bare W(110), ordered monolayer of the alkyne C20H38 (R-C≡CH → RCC* + ½ H2, R = octadecyl), 4.04 molecules per nm², 2 per cell by rev-vdW-DF2 (remark: not checked against measurements) -> reaction energy per molecule relative to the uncoated surface and gas-phase molecules (negative = favorable) -5.07 eV, reaction energy per unit area relative to the uncoated surface and gas-phase molecules (negative = favorable) -20.5 eV/nm², work function of the bare surface 5.06 eV